{"formula": "NH-decorated oxygen vacancy close to the a-SiO2/a-InGaZnO4 interface in model 2", "case": "2.3 Å into the amorphous InGaZnO4 from interface 1", "xc": "TASK", "remark": "one site in one model; shallow levels aren't counted; the passivant doesn't stay bonded at the defect; the defect moves or rebonds away from this site; includes a wider rearrangement of the stack; a more oxidized form may be more stable", "stable charge state at the VBM of amorphous InGaZnO4 [e]": 6}